## Al2O3 (Pbcn, No. 60)
MACE-MPA-0+D3(BJ) (machine-learned potential) results
ΔE_f: -3.18 eV/atom
lab value: Al2O3 (rhombohedral, R-3c): formation enthalpy -1675.7 kJ/mol (298 K)

## NiClI (R3m, No. 160), isolated sheet, 1L
PET-OMat-S+D3(BJ) (machine-learned potential) results
ΔE_f: -0.52 eV/atom

## CuMnAl2 (P4/mmm, No. 123)
optB88-vdW results
remark: doubtful: it includes the strain energy of another functional's geometry
ΔE_f: -0.22 eV/atom

## MoNb (Cmmm, No. 65)
PET-OMAD-S (machine-learned potential) results
ΔE_f: -0.06 eV/atom

## ThGeTe (I4/mmm, No. 139)
r²SCAN+SOC results
remark: doubtful: it includes the strain energy of another functional's geometry
ΔE_f: -1.13 eV/atom

## In3GaZn2O8 (R-3m, No. 166)
MACE-MPA-0+D3(BJ) (machine-learned potential) results
ΔE_f: -1.77 eV/atom

## Pt3Te2 (I4/mmm, No. 139)
rev-vdW-DF2 results
remark: doubtful: it includes the strain energy of another functional's geometry
ΔE_f: 0.04 eV/atom

## Hf3SiO8 (Immm, No. 71)
r²SCAN results
ΔE_f: -3.54 eV/atom